Na2Zn2AsP [P-4m2] was studied in SCAN0, where its calculated minimum direct band gap equals 1.970 eV. HfSn2PtS8 [P3m1] (+1.2% biaxial strain in the (0001) plane) was studied in DFT-HSE06, where its calculated minimum direct band gap equals 2.259 eV and its median optical transition energy equals 5.461 eV. Within B3PW91, MgAl2SiO6 [P-3m1] is found to have a calculated minimum direct band gap of 3.552 eV and a median optical transition energy of 14.54 eV. Within DFT-HSE06, As4 B2 Ga3 Sb1 [Cm] (same cell size and shape as In₃B₂As₄Sb) is found to have a calculated minimum direct band gap of 0.677 eV. Au2 Ba2 In1 Lu1 Te6 [C2/m] was studied in HISS+SOC, where its calculated minimum direct band gap equals 0.365 eV and its hole effective mass m_h* harmonically averaged over directions equals 0.265 m_0. Br4 Li1 Y1 [P2/m] (+1% [010] uniaxial strain) was studied in HSE06+D3, where its calculated minimum direct band gap equals 4.349 eV, its E_strain equals 0.345 meV atom⁻¹ and its uniaxial stress (tension positive) equals 0.372 GPa. Al1 In1 Se6 Zn3 [R3] ((0001) biaxial strain, ε = -1.5%) was studied in DFT-PBEsol, where its calculated minimum direct band gap equals 1.333 eV. C₂HCl₅ [Pnma] (pressure: 0.5 GPa) was studied in OFR2, where its calculated minimum direct band gap equals 4.736 eV. Within DSH, Cd2 S1 Te3 Zn2 [R3m] (same cell size and shape as Mg₂Zn₂STe₃) is found to have a calculated minimum direct band gap of 1.350 eV. Within DFT-PBEsol, Bi1 H1 Rb1 Y1 [R3m] (same cell size and shape as RbInBiH) is found to have a calculated minimum direct band gap of 1.435 eV. Pb4 S7 Sn3 [Imm2] was studied in PBE0, where its calculated minimum direct band gap equals 0.795 eV. Within HSE06+D3(BJ), Hf2 Se7 Te1 Zr2 [Cm] (+2% [001] uniaxial strain) is found to have a calculated minimum direct band gap of 0.375 eV. Se2 Sr2 Te1 [I4/mmm] (pressure: 4 GPa) was studied in M08-HX, where its calculated minimum direct band gap equals 4.526 eV. Ge1 Li4 S6 Si1 [Cm] ((001) biaxial strain, ε = -1.5%) was studied in SOGGA, where its calculated minimum direct band gap equals 1.301 eV. Within rev-vdW-DF2, Bi1 In1 S1 [C2/m] is found to have a calculated minimum direct band gap of 0.295 eV. ordered Cd₀.₃₇₅Hg₀.₆₂₅O [P1] (pressure: 6 GPa) was studied in HSE06+D3(BJ), where its calculated minimum direct band gap equals 1.542 eV.